First-principles data

At the rev-vdW-DF2 level, O8Pb5Sr3 (space group Cm) (remark: doubtful: the cell and its end members may not have kept one structure) shows an excess enthalpy over a mechanical mixture of Pbcm PbO and Pbcm SrO of 24.45 meV per atom.